DFT results

crystal, space group, method, remark, result
ErPtCu4, F-43m, PET-OMat-S (machine-learned potential), -, shear modulus (Hill average) 44.79 GPa; Young's modulus (Hill average) 120.7 GPa; elastic constant C11 187.7 GPa; elastic constant C12 103.2 GPa; elastic constant C44 46.56 GPa
B2Al2N3P, "Pmm2, orthorhombic", PET-OMAD-S (machine-learned potential), doubtful: the cell is unstable against strain in DFT, shear modulus (Hill average) 93.82 GPa; Young's modulus (Hill average) 243.3 GPa